Simulation summary

formula	space group	case	method	result
MgPdAl	Amm2, no. 38	neutral vacancy on the aluminum sublattice, in the aluminum-rich limit	r2SCAN	formation enthalpy 0.9 eV
Co4B3	C2/c, no. 15	-	r2SCAN	cell volume per atom 8 A^3/atom
PbMg3Zn12Te16	I-4m2, no. 119	(1 1 4) surface plane	r2SCAN	surface formation energy 0.3 J/m²
BaZn2O3	Immm, no. 71	neutral vacancy on the oxygen sublattice, in the oxygen-rich limit	r2SCAN	formation enthalpy 4.6 eV
Zn2TiO4	Imma, no. 74	-	r2SCAN	net spin moment 0.0 Bohr magnetons per atom
Zn2AlO2N	Cmc21	-	G₀W₀@r2SCAN	computed QP gap at the G0W0 level 3.91 eV
Tb2Zn2Ga3	Cmcm, no. 63	-	r2SCAN	average energy of a set of vacancies 1.68 eV
Mg2HgZn2Se5	I-4m2, no. 119	(0 0 1) surface plane	r2SCAN	ionisation energy 6.1 eV